Calculated properties

Crystal	Space group	System	Theory	Remark	Result
H2* → 2 H* on PF3-precovered Mo(110) (3.6 PF3/nm²)	-	surface cell area 1.12 nm²	harmonic transition-state theory on optB88-vdW//rev-vdW-DF2	the same calculation in rev-vdW-DF2 missed its lab check on clean surfaces' barriers; it may split as it lands	lg(k_fwd/s⁻¹) at 200 °C 11.8; lg(k_fwd/s⁻¹) at 300 °C 12.0; lg(k_fwd/s⁻¹) at 400 °C 12.2
reaction Ni(CH2CHCH2)(Cp)* → Ni(CH2CHCH2)* + (Cp)* on Ni-terminated δ-Ni2Si(100) (axes b < a < c) precovered with 2.9 N(CH3)2 per nm²	-	surface cell area 1.05 nm²	harmonic transition-state theory on r2SCAN+rVV10//rev-vdW-DF2	the same calculation in rev-vdW-DF2 missed its lab check on clean surfaces' barriers; the barrier may be too high, as the path starts above the reactants' lowest state; the layer rearranges into a higher form than its reference, and a lower one may exist; may be too fast, as any rise to the separated fragments isn't counted	log10(reaction probability per collision from the gas) at 300 °C, site blocking by the layer ignored -2.0
a shorted capacitor of polar (Pca21) Hf0.5Zr0.5O2 (001) between O-ended RuO2(100) electrodes	-	8 cation planes thick, ordered alloy, rutile RuO2 strained to fit the film, abrupt single-domain model, polarization counted from cubic fluorite, with 1/2 O removed for each outermost cation at its top interface, polarized away from the top interface, planes counted from the interface that the polarization points away from	r2SCAN+rVV10	not checked against measurements	out-of-plane polar cation–anion displacement δz in cation plane 2 0.31 Å; out-of-plane polar cation–anion displacement δz in cation plane 3 0.27 Å; out-of-plane polar cation–anion displacement δz in cation plane 4 0.28 Å; out-of-plane polar cation–anion displacement δz in cation plane 5 0.28 Å; out-of-plane polar cation–anion displacement δz in cation plane 6 0.27 Å; out-of-plane polar cation–anion displacement δz in cation plane 7 0.26 Å
Ta2C (tantalum hemicarbide)	P-3m1	Fe_C, Δμi ≤ 0 and vacancy E_f ≥ 0 as the only bounds on the rich limits, no limits from other compounds	PBEsol on r2SCAN geometries	not checked against measurements	heat of solution of bulk iron at the Ta-rich limit 4.35 eV; heat of solution of bulk iron at the C-rich limit 6.34 eV
tetragonal (P42/nmc) ZrO2	-	clamped to the polar phase's (011) plane at -1% biaxial strain, in its own lowest orientation	HSE06 on r2SCAN+rVV10 geometries	the same calculation in r2SCAN+rVV10 missed its lab check	energy referenced to the polar Pca21 film 27.8 meV per formula unit
InGaZnO4 in a low-density amorphous state at 5.24 g/cm³	-	O atom (bonded to 1 Ga and 2 Zn; 2.98 Å from the defect) at an O vacancy (charge +2; the missing O was bonded to 1 In, 1 Ga and 1 Zn; nearest metals Ga at 2.4 Å, In at 2.5 Å, Zn at 2.6 Å, Ga at 2.8 Å and Zn at 3.3 Å)	r2SCAN	such values missed their lab check; a learned potential made the glass; the sign means little, as η is near 1	NQCC C_Q for ¹⁷O 3.65 MHz; quadrupolar asymmetry parameter ηQ 0.99
near-interface B–H complex (B on the Si site) in HfO2/Si(001)	-	a-HfO2, 0.0 Å from interface 1 = upper Si(001) surface in contact with HfO2	r2SCAN	one site in one model; includes a wider rearrangement of the stack; the passivant doesn't stay bonded at the defect; not checked against measurements	hydrogen binding energy referenced to the free atom for a Fermi level at the silicon valence band edge (positive when bound) 3.15 eV
orthorhombic tantalum(V) nitride	-	Se_N, Wyckoff position 8f, coordinated by 3 Ta at 2.01 Å on average, μ_Se − μ_Se(element) = -0.68 eV and μ_N − μ_N(element) = -1.02 eV	r2SCAN with HSE06 band edges	not checked against measurements	formation energy at the VBM for charge state +4 -1.68 eV; formation energy at the VBM for charge state +3 -1.57 eV; formation energy at the VBM for charge state +2 -0.22 eV; formation energy at the VBM for charge state +1 0.40 eV; defect formation energy at mid-gap 1.54 eV
one extra Ge atom in phosphosilicate glass whose P:Si atomic ratio is 1:8	-	q = +3, ensemble mean over amorphous models, lowest-energy site in each	r2SCAN	the glass is a bond-switching model	atoms-in-molecules (AIM) charge on Ge 1.95 e; total magnetic moment 1 μB
zinc-blende GaAs	F-43m	Ag on Ga's site, net spin 2 μB at charge 0 and 1 μB at charge -1	r2SCAN + one-dimensional multiphonon theory with HSE06 coupling	the carrier changes its orbital on the way; from an extrapolated curve; other routes probably dominate; such values missed their lab check badly, and real capture can be far faster	σp(T = 300 K) for direct multiphonon capture of a hole at a defect of charge -1 5.2e-15 cm²
an O vacancy with added 2 H near the interface of monoclinic HfO2(001) on amorphous SiO2	-	5.9 Å into the monoclinic HfO2 from interface 1	r2SCAN	one site in one model; one charge is only metastable; the passivant doesn't stay bonded at the defect; its depth differs with its charge; the same calculation in HSE06 missed its lab check	+3/+2 transition energy with respect to the valence-band top of monoclinic HfO2 -0.77 eV
reaction of the SiGe model cluster SiH(OH)2-GeH3 with HF2⁻ and NH4⁺ in water that breaks the Si–Ge bond	-	associative route in 1 M pre-associated etchant with 3 extra explicit solvent waters	LC-ωPBE-D3(BJ)/SMD//B3LYP-D4	this method missed its lab check; the change with temperature is unreliable; ωB97M-V's barriers for Ge and SiGe are far above those from measured etch rates	log10(k_Eyring/s⁻¹) per bond at 80 °C with 1 mol/L pre-associated etchant 1.3
SiO2-covered Si(111) (model #2)	-	O atom (bonded to 2 Si at 1.60 to 1.62 Å with an angle of 159°; 3.9 Å from the defect's centre; 1.9 Å into the amorphous SiO2 from the interface) at a Si dangling bond (backed by three Si, a centre of the Pb family) (charge -1; 0.6 Å into the Si from the interface) in a stack	PBEsol ΔSCF on HSE06 geometries	atoms' shifts narrowly missed their lab check; one small model of the interface	change in the same atom's O 1s binding energy on introducing the defect -0.44 eV; initial-state component of the O 1s CLS vs. the same atom in the defect-free cell -0.42 eV; O 1s chemical shift due to final-state effects, relative to the same atom in the defect-free system -0.02 eV
amorphous indium-zinc oxide (1:3 In:Zn)	-	In atom (with a share of the trapped electrons; neighbours O at 2.14, 2.20, 2.21 and 2.38 Å; nearest metal Zn at 2.81 Å; 1.89 Å from the defect) at an O vacancy with one H 2.2 Å away (charge -1; as H on metal; the missing O was bonded to 1 In and 3 Zn; the metals nearest to the vacant site are Zn at 1.6 Å, In at 1.9 Å, Zn at 2.1 Å, Zn at 2.2 Å and Zn at 3.2 Å)	r2SCAN	a learned potential made the glass; the structure isn't a minimum in HSE06; it may ionize in a larger cell; metals trap two of the electrons, and in HSE06 such forms are almost never as stable as charge +1	ns(defect) − ns(no defect) within the same atom's sphere 0.12
(101) surface of α-cristobalite SiO2 with 4.9 Q³ silanols/nm²	-	band of the Si-O stretch of OH bonded to Si (mixed with the motion of the slab's own bonds; the lower in wavenumber of 2 such; one mode per cell) at the reacting site after the step O-Hf(C5H5)(NMe2)2* → O-HfH(C5H5)(NMe2)* + MeN=CH2 (earlier: HfCp(NMe2)3 binds at O-H and loses NMe2 as HNMe2), cell area 1.6 nm²	PBEsol	such values missed their lab check in r2SCAN+rVV10; the product may have lower forms	harmonic frequency 897 1/cm
C on Si's site near the interface of SiO2 on 4H-SiC(1-100)	-	5.8 Å into the amorphous SiO2 from interface 1, at a site bonded to 4 O, Fermi level at the VBM of 4H-SiC, against graphite and Si	r2SCAN	one site in one model; its depth differs with its charge; not checked against measurements	ΔHf (q = +1) 7.98 eV; ΔHf (q = -1) 11.16 eV
gas-phase formation of Ti(CH3S)F3 and HF from TiF4 and CH3SH by protonolysis	-	-	CCSD(T)//ωB97X-D3(BJ)	the same calculation in ωB97M-V missed its lab check on activation energies; its basis overbinds saddles with such heavy atoms, so the barrier is probably too low	activation enthalpy at 298 K relative to the separated reactants on the singlet surface 72.1 kJ/mol
bilayer of ZrSSe (S-Zr-Se from the bottom) on ZrSSe (Se-Zr-S from the bottom) in AcB CbA stacking	-	bottom-up stacking notation, uppercase anions	r2SCAN+rVV10	not checked against measurements	interlayer spacing d (between the facing atomic planes) 3.129 Å; interlayer shear mode of rigid layers 11.5 1/cm; interlayer breathing mode of rigid layers 32.9 1/cm
(111)-oriented SrF2 surface	-	reaction Sr* + 2 F* + 2 Ga(NMe2)3(g) → Sr vacancy + Sr(NMe2)2(g) + 2 GaF(NMe2)2(g) at a top Sr atom (originally bonded to 7 F), 1.29 nm² surface cell	rev-vdW-DF2//r2SCAN+rVV10	r2SCAN+rVV10 missed its lab check on which materials etch	overall reaction energy per removed atom 8.14 eV
isolated Sb adatom at the A-type step (square microfacet) of Re(0001)	-	-	transition-state theory on PBEsol with r2SCAN+rVV10's prefactor	the same calculation in r2SCAN+rVV10 missed its lab check on barriers	Γ_hop per path on the terrace at 25 °C 2.6e+10 s⁻¹; Γ_hop per path on the terrace at 100 °C 5.7e+10 s⁻¹
bare Ru(0001)	-	band of the in-plane vibration of H bonded to three Ru (the 3rd highest in wavenumber of 3 such; 2 modes per cell) at the reacting site after the step SiH2Cl* → SiH2* + Cl* (earlier: SiH2Cl2 dissociates at its bond to Cl), 1.0 nm² cell	rev-vdW-DF2	such values missed their lab check in r2SCAN+rVV10; two H had left the Si atom beforehand, which the equation doesn't show; the product may have lower forms	harmonic freq. (intensity-weighted avg.) 737 1/cm
first transition state in the aqueous cleavage of the Zr-O bond of ZrF3-OSi(OH)3 (a cluster model of a silicate of Zr) by HF	-	3 further explicit waters, etchant at 1 mol/L, a path on which the metal first binds the new group; at this point: Zr-F forms and H transfer	ωB97M-V/SMD//B3LYP-D4	-	Wiberg bond index of the Zr–O bond to the leaving group 0.70; charge of the central Zr in Knizia's intrinsic atomic orbital scheme 1.86 e; leaving O atom charge (IAO) -0.97 e; Zr-F WBO (bond being formed) 0.08
reaction NiCp(NO)* → Ni(Cp)* + NO* on Ni/Si-terminated NiSi(111) precovered with 4.3 I per nm²	-	surface cell area 1.16 nm²	optB88-vdW//rev-vdW-DF2	the same calculation in rev-vdW-DF2 missed its lab check on clean surfaces' barriers; the layer rearranges into a higher form than its reference, and a lower one may exist; a lower path, on which other bonds change too, may exist	Ea from the adsorbed reactant 0.65 eV; apparent activation energy relative to the gas-phase reactant -1.57 eV; difference in gas-referenced transition-state energy between the covered and clean surfaces (covered − clean) 1.00 eV
bare Rh(111) slab	-	Si atom (bonded to H and 3 Cl) of intact adsorbed SiHCl3, at a coverage of 1.01/nm²	r2SCAN+rVV10	at best metastable, as a reacted form is lower	bond length d(Si-H) 1.47 Å; bond length d(Si-Cl) 2.04 Å; height relative to the topmost heavy atom of the surface before adsorption 3.5 Å
fourth intermediate in the aqueous cleavage of the Si-P bond of SiF3-PH2 (a cluster model of phosphorus-doped silicon) by water	-	3 further explicit waters, in pure water, associative path; at this point: adduct	ωB97M-V/SMD//B3LYP-D4	-	Wiberg bond index of the Si–P bond to the leaving group 0.40; charge of the central Si in Knizia's intrinsic atomic orbital scheme 1.89 e; leaving P atom charge (IAO) 0.23 e
otherwise adsorbate-free GaN(10-10) surface	-	reaction Al(CH3)2* + H* → AlCH3* + CH4(g) (elimination from an adsorbed fragment; the group's CH3 leaves with the other site's H) at two bonded surface atoms (Ga-H and N-Al(CH3)2), 1.32 nm² surface cell	RPBE//r2SCAN+rVV10	not checked against measurements; the surface rearranged as it relaxed	forward barrier from the beginning of the reaction path 1.86 eV; ΔE‡_rev (adsorbed products) 1.22 eV
HfO2/SiO2/(001) Si heterostructure	-	Si dangling bond (backed by two Si and one O) with added SH (charge 0; at the Si/SiO2 interface at the channel's upper face; nearest its centre are S at 0.8 Å, H at 1.2 Å and Si at 1.5 Å) in a stack	PBEsol on HSE06 geometries	atoms' shifts narrowly missed their lab check; one small model of the interface	initial-state shift in the 2p binding energy of one silicon atom caused by the defect centered 1.5 Å away 0.40 eV; initial-state shift in the 2p binding energy of one silicon atom caused by the defect centered 2.6 Å away 0.02 eV; initial-state shift in the 1s binding energy of one oxygen atom caused by the defect centered 2.8 Å away 0.09 eV; initial-state shift in the 1s binding energy of one oxygen atom caused by the defect centered 2.9 Å away 0.17 eV; initial-state shift in the 1s binding energy of one oxygen atom caused by the defect centered 3.0 Å away -0.02 eV; initial-state shift in the 1s binding energy of one oxygen atom caused by the defect centered 3.2 Å away -0.03 eV
MoP	P-6m2	Pd migration by the vacancy mechanism, on P's site, paired with a vacancy of P	r2SCAN	-	Bader atomic charge of palladium in the transition-state configuration -0.66 e; local magnetic moment on Pd in the transition state 0 μB; relaxation volume ΔV_rel at the transition state 2.7 Å³; minimum Pd-Mo distance at the transition state 2.55 Å; minimum Pd-P distance at the transition state 3.13 Å
AlN (aluminum nitride)	-	(B_Al–Be_Al) defect complex, charge 0, spin 1/2, about C1 symmetry, nucleus: B with 4 N at 1.60 to 1.67 Å, part of the defect, 1.6 Å from the atom with the most spin	HSE06	-	e²qQ/h for ¹¹B 0.31 MHz; electric field gradient asymmetry parameter 0.50; net spin within the atom's Voronoi cell -0.012 electrons; site-projected net spin of s character (PAW sphere) -0.005 electrons; local p-channel spin population (PAW-sphere projection) -0.015 electrons
Ti-substituted Pbca Hf0.5Zr0.5O2 (antipolar orthorhombic), Ti/(all cations) = 12.5%	-	epitaxially strained to the (111) plane of the polar phase at 0% biaxial strain, in its own lowest-energy orientation, single Hf14Zr14Ti4O64 SQS	r2SCAN+rVV10	not checked against measurements	energy referenced to the polar Pca21 film -9.9 meV per formula unit
clean Si-Co-Si trilayer-terminated CoSi2(111)	-	Ti atom (in I3Ti; bonded to 3 I, and to 4 Si and 3 Co of the surface) of reacted TiI4 (split into I3Ti (on Co and Si) and I (on Co and Si)), at a coverage of 0.91/nm²	r2SCAN+rVV10	other products may be lower	height relative to the topmost heavy atom of the surface before adsorption 1.2 Å
C	Fd-3m	Be on C's site next to N on C's site, in its lowest form at each charge	HSE06	-	lowest eigenvalue of the elastic dipole tensor in charge state -1, with the Fermi level at the VBM (positive for lattice expansion) 7.9 eV; intermediate principal value of the force dipole tensor (elastic dipole, positive for dilation of the crystal) in the -1 charge state, EF at the valence band top 9.1 eV; highest principal component of the elastic dipole tensor, P_max (charge state -1, Fermi level at the valence band maximum, positive for expansion of the host) 9.1 eV